According to r²SCAN, the (10-12) CaZnSi surface (No. 194) has an E_surf of 1.1 J/m2.
At the r²SCAN+U with the gap of HSE06, with independent particles level, Ba2GdCu3O6 (No. 123) shows a 365 nm k value of the film of 0.14 and a film n at 365 nm of 2.69.
According to r²SCAN, Ba2In2Bi3 (No. 12) has an rms Fermi velocity of 4.71 10⁵ m/s, a plasma energy along the a direction of 1.17 eV, a Drude plasma frequency for E ∥ b of 2.15 eV and an unscreened plasma frequency along c of 0.92 eV.
According to r²SCAN+rVV10, Ba9Bi4H (I4/m) (remark: the magnetic order is undecided) has a net spin moment of 0.1 μB per atom.
According to BSE on r²SCAN, ZnGaPS (R3m) has a linear dichroism at the S 1s absorption edge of 0.24 Mb and a BSE core-exciton binding energy of the first S K-edge peak of -0.8 eV.
At the HSE06 level, Ba3SrTa2O9 (P63/m) shows a theoretical electronic band gap of 5.7 eV.
According to r²SCAN, the (10-11) surface of ZrNiGa (P-62m) (no spin) has an E_surf of 2.0 J/m2.
At the AMSET without the carriers' screening of phonons (r²SCAN's bands fitted to HSE06's, with spin-orbit coupling) level, BeGeAs2 (No. 122) shows a ratio of POP to total scattering rate for holes in the pristine crystal at T = 600 K of 82 %, an AMSET p-type PF_best/PF_worst at 600 K and the optimal doping for the best axis of 1.0, a maximum p-type power factor along the best axis at 600 K from AMSET of 47.9 μW/(cm K²), a σ (p = 10¹⁹ cm⁻³, 600 K, AMSET) of 190 S/cm and a hole mobility at p = 10¹⁹ cm⁻³ and 600 K (AMSET) of 118 cm²/Vs.
According to HSE06, LiLa4AlO8 (No. 65) has a theoretical electronic band gap of 3.7 eV.
According to r²SCAN+D4, Pt5Ag7 (No. 6) has an enthalpy of formation of 0.0 eV/atom.
At the Boltzmann equation in r²SCAN, with K's mass set to 4 level, K3Ta3O6(BO3)2 (No. 189) (temperature: 300, mass of: K, mass: 4.0) shows a relative coherence contribution to the lattice thermal conductivity at room temperature (BTE, r2SCAN, one element's mass changed) of 23.00 %, a relative weight of four-phonon processes in the scattering of heat-conducting phonons at room temperature after changing the mass of one atomic species (r2SCAN Boltzmann transport) of 19.0 %, a mean free path above which phonons carry half of the heat at room temperature (Boltzmann transport equation, r²SCAN, altered mass for one element) of 10.2 nm, a κph,a (300 K, r2SCAN BTE, modified mass for one atomic species) of 1.45 W/(m·K), a b-direction κph at room temperature from the Peierls–Boltzmann equation at the r²SCAN level, with one element assigned a different atomic mass of 1.45 W/(m·K) and a c-axis lattice thermal conductivity at room temperature from the Boltzmann transport equation in r2SCAN with the atomic mass of one element altered of 5.53 W/(m·K).
According to r²SCAN, ScFe2Si2 (No. 57) has a shear modulus μ of 114 GPa and a Young's modulus E of 272 GPa.
According to r²SCAN, Na2Ba2In (No. 139) has a crystallographic density Dx of 3.35 g cm⁻³, an energy relative to the most stable decomposition products of 4 meV per atom, an atomization energy per atom of 1.98 eV/atom and a N(EF) of 0.72 per eV per atom.
At the r²SCAN level, V2F7 (No. 74) shows an enthalpy of formation of -3.2 eV/atom.
According to r²SCAN, half-Heusler TiPdSn has a largest principal value of the r2SCAN BTE lattice thermal conductivity tensor at room temperature of 14.55 W/(m·K).
According to r²SCAN, Hf2AlC MAX phase has a λep⟨(ħω)²⟩ with the r²SCAN functional of 230 meV² and a logarithmic average phonon frequency ω_log in r2SCAN of 21.4 meV.